[r2SCAN+rVV10] K2SeBr6 (Fm-3m, #225) (remark: has imaginary modes): most imaginary phonon frequency = -29 cm-1, highest phonon frequency = 260 cm-1, highest longitudinal phonon frequency at gamma = 257 cm-1
[r2SCAN meta-GGA] tetragonal BaBi4Ti4O15 (remark: has imaginary modes): most imaginary phonon frequency = -157 cm-1, highest phonon frequency = 845 cm-1, highest longitudinal phonon frequency at gamma = 837 cm-1
[r2SCAN meta-GGA] RbTlF4 (Pbcm) (remark: has imaginary modes): most imaginary phonon frequency = -21 cm-1, highest phonon frequency = 533 cm-1, highest longitudinal phonon frequency at gamma = 533 cm-1
[r2SCAN meta-GGA] CaHfO3 (P4mm) (remark: has imaginary modes): most imaginary phonon frequency = -169 cm-1, highest phonon frequency = 869 cm-1, highest longitudinal phonon frequency at gamma = 778 cm-1
[r2SCAN meta-GGA] LaGaO3 (I4/mcm, #140) (remark: has imaginary modes): most imaginary phonon frequency = -94 cm-1, highest phonon frequency = 731 cm-1
[r2SCAN meta-GGA] Sr3MgSi2O8 (P-3m1, #164) (remark: has imaginary modes): most imaginary phonon frequency = -69 cm-1, highest phonon frequency = 1118 cm-1, highest longitudinal phonon frequency at gamma = 1118 cm-1
[r2SCAN meta-GGA] Ba2PdO3 (Immm) (remark: has imaginary modes): most imaginary phonon frequency = -24 cm-1
[r2SCAN meta-GGA] BiP3O9 (C2221, #20) (remark: has imaginary modes): most imaginary phonon frequency = -33 cm-1, highest phonon frequency = 1357 cm-1, highest longitudinal phonon frequency at gamma = 1352 cm-1
[r2SCAN meta-GGA] SrSi(AsO4)2 (C2/m, #12) (remark: has imaginary modes): most imaginary phonon frequency = -48 cm-1, highest phonon frequency = 1028 cm-1, highest longitudinal phonon frequency at gamma = 1028 cm-1
[r2SCAN meta-GGA] Ca10O(PO4)6 (P-6) (remark: has imaginary modes): most imaginary phonon frequency = -61 cm-1, highest phonon frequency = 1137 cm-1
[r2SCAN meta-GGA] Pd8Se (I4/mmm, #139) (remark: has imaginary modes): most imaginary phonon frequency = -106 cm-1, highest phonon frequency = 216 cm-1
[r2SCAN meta-GGA] ordered Ba0.5Ca0.5O2 (P-1, #2) (remark: has imaginary modes): most imaginary phonon frequency = -114 cm-1, highest phonon frequency = 930 cm-1
[r2SCAN meta-GGA] Li2TiGeO5 (P4/nmm) (remark: has imaginary modes): most imaginary phonon frequency = -114 cm-1, highest phonon frequency = 950 cm-1, highest longitudinal phonon frequency at gamma = 932 cm-1
[r2SCAN+rVV10] BaPtS6 (P-1) (remark: has imaginary modes): most imaginary phonon frequency = -14 cm-1, highest phonon frequency = 507 cm-1, highest longitudinal phonon frequency at gamma = 504 cm-1
[r2SCAN meta-GGA] Cu3Ta7O19 (P63/m, #176) (remark: has imaginary modes): most imaginary phonon frequency = -27 cm-1, highest phonon frequency = 997 cm-1
[r2SCAN+U] NaMoF6 (C2/m, #12) (remark: has imaginary modes): most imaginary phonon frequency = -19 cm-1, highest phonon frequency = 725 cm-1, highest longitudinal phonon frequency at gamma = 725 cm-1